Calculated properties

- LuZrPd2 (Pmmn, orthorhombic), H interstitial defect: r²SCAN binding energy of a single interstitial H atom 0.44 eV, effective volume of one added hydrogen atom -0.1 Å^3, net cell magnetic moment change ΔM for one added H atom 0.00 μB
- Ag2BeCl4 (Fd-3m, cubic): r2SCAN+rVV10 calculated band gap 2.98 eV